Computed values

Compound, Symmetry, Case, Functional, Remark, Result
K2CoF2Br2, C2/m, "under biaxial strain of +2% in the (001) plane, other dimensions fixed", PBEsol, doubtful: two programs disagree under PBEsol, energy relative to the unstrained cell 3.346 meV/atom
ScRhNiGa, F-43m, -, WC, -, computed band gap 0.00 eV
Pb2TeBr2, R-3m, -, r2SCAN+rVV10, -, formation energy -0.92 eV/atom
RuAl5, P4/mmm, -, PBEsol, -, bulk modulus 101 GPa
LuNiAs, P63/mmc, -, OFR2, -, formation energy -1.04 eV/atom
TaRu2Cu, I-4m2, -, PBEsol, -, lowest optical phonon at the zone centre (negative if imaginary) 108.2 cm⁻¹
MoIn4, Im-3m, -, TM, -, formation energy 0.08 eV/atom
Ru2AuAl3, Cmmm, -, LAK, doubtful: it includes the strain energy of another functional's geometry, formation energy -0.68 eV/atom
Ge3Si, P-6m2, -, r²SCAN, -, lattice constant a 3.958 Å; lattice constant c 13.00 Å; density 4.631 g/cm³; mean distance to the nearest neighbour 2.415 Å
YTi2Al4, I4/mmm, -, MACE-MPA-0 (machine-learned potential), -, bulk modulus 88 GPa
Cs2TiSe3, Cmcm, under biaxial strain of -1% in the (010) plane, HSE06, without LO-TO splitting, highest zone-center phonon frequency 359 cm-1
HfTi2O, Cmmm, -, HSE06, -, volume 14.4 Å³/atom
TaAu3, Pmmn, -, r²SCAN, -, volume 17.2 Å³/atom
Sr3Sc2Au2O5Se2, I4/mmm, -, r2SCAN+D3(BJ), -, lowest optical phonon at the zone centre (negative if imaginary) -68.99 cm⁻¹
CaAg2In, I4/mmm, -, r2SCAN+D3(BJ)-ATM, -, density of states within about 0.4 eV of the Fermi level 0.395 states/eV per atom
Au2ZnSnS4, I-42m, lattice fixed to that of Ag2ZnSnS4, r²SCAN, without LO-TO splitting, highest zone-center phonon frequency 321 cm-1